r2SCAN predicts that SmSF (P4/nmm, no. 129) has a crystal density of 6.47 g cm⁻³ and a signed distance to the hull of all other phases (positive above) of -47 meV atom⁻¹. Experimentally, it has a density of 6.49 g/cm³ (tetragonal PbFCl type, X-ray density).